F-substituted a-InGaZnO4 (initially bare, 3.4 O nm⁻² replaced, 2 F for each), removal of one surface atom as GaF3(g), surface unit cell of 1.16 nm² by HSE06//r2SCAN+rVV10 (remark: not checked against measurements; a rebuilt layer, which a real surface needn't reach; an upper bound; one patch of a glass that a learned potential made) → energy of removal at the most favourable site found, using surface ligands where any are needed 4.29 eV
initially clean InP(110) after adsorption of 8.2 H atoms per nm², removal of one surface atom as InH(g), surface unit cell of 1.47 nm² by r2SCAN+rVV10 (remark: not checked against measurements; an upper bound) → energy of removal at the most favourable site found, using surface ligands where any are needed 4.28 eV
AlN(10-10), with one F on each top Al and one H on each top N, after adsorbing 1.1 HF per nm², removal of one surface atom as NH3(g), surface unit cell of 0.93 nm² by HSE06//r2SCAN+rVV10 (remark: not checked against measurements; an upper bound) → energy of removal at the most favourable site found, using surface ligands where any are needed 2.28 eV
initially bare Al(100), after adsorbing 12.6 F per nm², removal of one surface atom as Al(g), 1.27 nm² cell by RPBE//r2SCAN+rVV10 (remark: not checked against measurements; a rebuilt layer, which a real surface needn't reach; an upper bound) → energy of removal at the most favourable site found, using surface ligands where any are needed 3.53 eV